Calculated properties

According to WC, a (110)-cut slab of zirconium(IV) oxide (ZrO2) (around 7 angstroms thick, outermost zirconium swapped out for hafnium) has a conduction band minimum below the vacuum level of 2.77 eV.
According to r2SCAN, a neutral Va_Na center (site 2 of 2) in Na2ZnO2 (space group P21/c, No. 14) (40-site supercell, all Δμ = 0 relative to the elemental phases) has a formation energy E_f of 3.17 eV.
At the HSE06 level, BaIr2B2 (space group I4/mmm) shows a calculated VBM–CBM gap of 0.00 eV.
At the r2SCAN+rVV10 level, a neutral Va_Mo center in rubidium indium molybdate (RbInMo2O8) (space group P-3m1, No. 164) (36-atom supercell) shows a net spin magnetisation per cell of 6 μB and a largest atomic spin magnetic moment of 1.765 μB.